r²SCAN run on Ca6Cu14MgZn2Ag (R3m) finished: density = 5.763 g/cm³, mean distance to the nearest neighbour = 2.665 Å, lattice constant a = 5.241 Å, lattice constant c = 50.63 Å, mean distance from Mg to its 12 nearest neighbours = 2.854 Å, mean distance from Ag to its 12 nearest neighbours = 2.851 Å
PBEsol run on PdSi3P2 (P1) finished: formation energy = -0.33 eV per atom
r²SCAN run on Cs2ReFBr5 (100) surface (I4mm), d_slab = 14.9 Å (remark: not the ground state) finished: electron affinity = 4.36 eV
r²SCAN+D3(BJ) run on InClBr2 (P1), I substituting for Cl (site 2 of 2), 1 in 8 finished: lattice constant a = 6.647 Å, lattice constant b = 6.686 Å, lattice constant c = 6.725 Å, mean distance from the doped site to its 2 nearest neighbours = 2.863 Å, change in volume per atom = 2.131 %
r²SCAN run on Ga2PSb, (010) film, about 7 Å thick ({11-20} on the underlying hexagonal axes), with In for the outermost Ga finished: work function = 4.28 eV
PBEsol run on H2Ti6O13 (C2/m), neutral V_Ti defect (site 2 of 3), 42 atoms/cell finished: net spin moment of the cell = 4 μB, largest spin moment on one atom = 0.645 μB
HISS+SOC run on Ta2WMo6, slab model of the (100) surface, around 12 Å in thickness, indices relative to the ordered structure's axes, outermost Mo exchanged for Ti finished: density of states within about 0.2 eV of the Fermi level = 0.495 states/eV per atom
PBEsol run on SrFe2NAs (Cmcm) (remark: without LO-TO splitting) finished: highest zone-center phonon = 861 cm⁻¹
PET-OMat-S (machine-learned potential) run on W6Mo3Cr3C7N5 (P1) finished: formation energy = -0.20 eV per atom
PBEsol+DMFT run on V2S (P4/nmm) finished: largest lasting moment of a d shell in the paramagnet = 0.202 μB, largest instantaneous moment of a d shell = 1.860 μB, mass enhancement of the quasiparticles = 1.282
PBEsol run on MgYGe (001) surface (I4/mmm), d_slab = 7.6 Å finished: density of states within about 0.2 eV of the Fermi level = 0.178 states/eV per atom
HSE06 run on LaAgAl4Ge2 (R-3m), neutral Ge-on-Al antisite (4-fold site), 32-atom cell, from the pure elements (remark: doubtful: it includes the strain energy of another functional's geometry) finished: formation energy = 1.15 eV
r²SCAN run on Ti4Ta4W3 (C2/m) finished: formation energy = -0.01 eV per atom
PBEsol run on V3Ni2Ir (C2/m) finished: formation energy = -0.33 eV per atom
MACE-MPA-0 (machine-learned potential) run on BaRu2Ge2 (100) surface (Fddd), d_slab = 7.9 Å finished: surface energy = 1.18 J/m²
PBEsol run on BaCu2P2 (100) surface (P4/nmm), d_slab = 6.3 Å finished: work function = 3.78 eV